Simulation summary

Compound & Symmetry & Case & Theory & V/N [Å3/atom] \\
\hline
Ce2In & P6_3/mmc & - & r2SCAN & 30 \\
NaB2H7 & C2 & - & r2SCAN & 9 \\
CaLaCu2O4 & I-42m & - & PBE & 13 \\
(C4H4N2)(Br2) & Immm & - & r²SCAN+D4 & 15 \\
Dy3MgC & Pm-3m & - & r²SCAN+rVV10 & 24 \\
BaOs2P2 & I4/mmm & - & PBE & 20 \\
RbNb2O4 & Cmm2 & - & r2SCAN & 15 \\
KCaInAs2 & I-4m2 & - & HSEsol & 30 \\
Gd2YH4 & I4/mmm & - & r2SCAN & 15 \\
MgC2O4Cl2 & C2 & - & r²SCAN+rVV10 & 20 \\
EuCdPb & P63mc & - & r2SCAN & 29 \\
AlVSi2O8 & C2 & - & r²SCAN+U & 17 \\
Fe2Ni2SiP & P2_1/m & spin-unpolarized & r2SCAN & 11 \\
Mn3B10 & C2/m & - & r2SCAN & 7 \\
VMnCo2 & Fm-3m & - & r2SCAN & 12 \\
ScFeCo5P4 & Amm2 & - & r2SCAN & 11 \\